Simulation summary

With HISS, we obtain for Mo₄CoNb (space group Cmm2) (+0.8% biaxial strain in the (001) plane) a mean density of states in a window of roughly ±0.2 eV centred on E_F of 0.473 states/eV per atom, an E_strain of 2.959 meV/atom and a half-trace of the in-plane stress tensor (compression negative) of 3.895 GPa.
With PBEsol, we obtain for Ni₃PdGe₂ (space group P4mm) a mean density of states in a window of roughly ±0.2 eV centred on E_F of 0.210 states/eV per atom, a Voigt–Reuss–Hill shear modulus of 42.23 GPa, a Young's modulus E in the Hill approximation of 117.7 GPa, a C11 of 222.1 GPa, a C12 of 171.8 GPa and a C13 of 142.3 GPa.
With HSE06, we obtain for Tl2AlGaS4 (space group I-42m) a mean density of states in a window of roughly ±0.2 eV centred on E_F of 0.056 states/eV per atom.
Calculations on AgPtLa₂ (space group P4/mmm) (on the lattice of Y2PtAg) with LDA (VWN) yield a mean density of states in a window of roughly ±0.2 eV centred on E_F of 0.957 states/eV per atom and a Fermi velocity averaged over the Fermi surface of 4.303 10⁵ m/s.
With HSE06, we obtain for TaTe₂ (space group P6₃/mmc) (on the lattice of VTe2) a mean density of states in a window of roughly ±0.2 eV centred on E_F of 0.658 states/eV per atom.
With HISS, we obtain for SnCd₄Se₅ (space group I4/mmm) (+2% uniaxial strain along [110], other dimensions held) a mean density of states in a window of roughly ±0.2 eV centred on E_F of 0.075 states/eV per atom, an E_strain of 3.347 meV/atom and a σ_uniaxial (tensile > 0) of 2.167 GPa.
Calculations on In₂Na₄PSb (space group Amm2) with optB88-vdW yield a mean density of states in a window of roughly ±0.2 eV centred on E_F of 0.490 states/eV per atom.
With AM05, we obtain for PtSi (space group P4/nmm) a mean density of states in a window of roughly ±0.2 eV centred on E_F of 0.128 states/eV per atom.